Ta4GaGeC2 (space group #187), (11-20)-oriented surface, film thickness 4.7 Å by r2SCAN meta-GGA -> surface energy σ 2.5 J/m2
K2CaSnO4 (space group #10), Cl atom occupying an O lattice site (ClO) (next to 1 Ca and 2 Sn), 1 out of 16 by optB88-vdW (remark: doubtful: it includes the strain energy of another functional's geometry) -> substitution energy E_sub 2.6 eV
W7Mo (space group #229), neutral W vacancy (VW) (next to 8 W), calculated in a cell of 32 atoms by HSE12 -> density of states N(E) averaged over approximately EF ± 0.4 eV 0.312 states/eV per atom
epsilon-InSe (space group P-6m2), Co substituting for In (site 2 of 2), 1 in 16 by rVV10 -> net spin magnetisation per cell 2 μ_B, max. atomic spin moment ms 1.827 μ_B